Simulation summary

compound & theory & remark & result \\
\hline
elementary step SiClCH3* + * → SiCH3* + Cl* on TaSi2(10-12) with Si termination & rev-vdW-DF2 & - & Si–Cl distance in the transition state, breaking bond 2.58 angstrom; abs(ν$_{imag}$) at the TS, rigid slab 127 1/cm; net charge on the adsorbate at the saddle point (Bader partitioning) -0.40 e; ZPE correction to the forward barrier -0.03 eV \\
splitting of chemisorbed SiCl$_2$I into adsorbed SiClI and a chlorine adatom on Si-terminated NbSi$_2$(10$\bar{1}$2) & rev-vdW-DF2 & - & Si–Cl distance in the transition state, breaking bond 2.78 angstrom; abs(ν$_{imag}$) at the TS, rigid slab 97 1/cm; net charge on the adsorbate at the saddle point (Bader partitioning) -0.77 e; ZPE correction to the forward barrier -0.02 eV \\
the reaction SiCl2N(C(CH3)(NCH3))(CH3)* → SiClN(C(CH3)(NCH3))(CH3)* + Cl* on Ni-terminated δ-Ni2Si(100) (axes b < a < c) & rev-vdW-DF2 & - & Si–Cl distance in the transition state, breaking bond 3.32 angstrom; abs(ν$_{imag}$) at the TS, rigid slab 25 1/cm; net charge on the adsorbate at the saddle point (Bader partitioning) -0.54 e; ZPE correction to the forward barrier -0.01 eV \\
elementary step SiCl2CH3* + * → SiClCH3* + Cl* on CoSi2(111) with Si termination & rev-vdW-DF2 & - & Si–Cl distance in the transition state, breaking bond 2.84 angstrom; abs(ν$_{imag}$) at the TS, rigid slab 60 1/cm; net charge on the adsorbate at the saddle point (Bader partitioning) -0.40 e; ZPE correction to the forward barrier -0.01 eV \\
the reaction SiH3Cl* → SiH3* + Cl* on Si-terminated PtSi(011) (axes b < a < c) & rev-vdW-DF2 & - & Si–Cl distance in the transition state, breaking bond 2.40 angstrom; abs(ν$_{imag}$) at the TS, rigid slab 199 1/cm; net charge on the adsorbate at the saddle point (Bader partitioning) -0.14 e; ZPE correction to the forward barrier -0.05 eV \\
splitting of chemisorbed SiClF into adsorbed SiF and a chlorine adatom on Si-terminated NiSi$_2$(111) & rev-vdW-DF2 & - & Si–Cl distance in the transition state, breaking bond 2.43 angstrom; abs(ν$_{imag}$) at the TS, rigid slab 81 1/cm; net charge on the adsorbate at the saddle point (Bader partitioning) -0.38 e; ZPE correction to the forward barrier -0.02 eV \\
the reaction SiCl2OC(CH3)(CHC(CH3)(O))* → SiClOC(CH3)(CHC(CH3)(O))* + Cl* on Ru/Si-terminated CsCl-type RuSi(110) & rev-vdW-DF2 & the saddle has no imaginary mode on a rigid slab & Si–Cl distance in the transition state, breaking bond 3.92 angstrom; net charge on the adsorbate at the saddle point (Bader partitioning) -0.53 e; ZPE correction to the forward barrier -0.02 eV \\
Si$_2$Cl$_6$(a) → SiCl$_2$SiCl$_3$(a) + Cl(a) step on the C49-TiSi$_2$(021) slab terminated by Si (bulk cell with a < c < b) & rev-vdW-DF2 & - & Si–Cl distance in the transition state, breaking bond 2.29 angstrom; abs(ν$_{imag}$) at the TS, rigid slab 41 1/cm; net charge on the adsorbate at the saddle point (Bader partitioning) -0.44 e; ZPE correction to the forward barrier -0.03 eV \\
the reaction cyclo[C(CH2CH3)(SiCl2)CHCHCHCH]* → cyclo[C(CH2CH3)(SiCl)CHCHCHCH]* + Cl* on Ni/Si-terminated NiSi(111) & rev-vdW-DF2 & the saddle has no imaginary mode on a rigid slab; the barrier may be too low, as DFT didn't follow the whole path & Si–Cl distance in the transition state, breaking bond 3.71 angstrom; net charge on the adsorbate at the saddle point (Bader partitioning) -1.57 e; ZPE correction to the forward barrier -0.01 eV \\
the reaction SiCl2CH3* → SiClCH3* + Cl* on Co(0001) & rev-vdW-DF2 & - & Si–Cl distance in the transition state, breaking bond 2.34 angstrom; abs(ν$_{imag}$) at the TS, rigid slab 44 1/cm; net charge on the adsorbate at the saddle point (Bader partitioning) -0.20 e; ZPE correction to the forward barrier -0.01 eV \\
MoSi$_2$(110) surface step SiH$_3$Cl(a) → SiH$_3$(a) + Cl(a) (tetragonal phase, Mo/Si-terminated) & rev-vdW-DF2 & it probably has a faster way to split & Si–Cl distance in the transition state, breaking bond 2.78 angstrom; abs(ν$_{imag}$) at the TS, rigid slab 69 1/cm; net charge on the adsorbate at the saddle point (Bader partitioning) -0.62 e; ZPE correction to the forward barrier -0.01 eV \\
SiClN(CH$_3$)$_2$_ads → SiN(CH$_3$)$_2$_ads + Cl_ads on silicon-terminated tetragonal WSi$_2$(112) & rev-vdW-DF2 & - & Si–Cl distance in the transition state, breaking bond 2.32 angstrom; abs(ν$_{imag}$) at the TS, rigid slab 99 1/cm; net charge on the adsorbate at the saddle point (Bader partitioning) -0.59 e; ZPE correction to the forward barrier -0.03 eV \\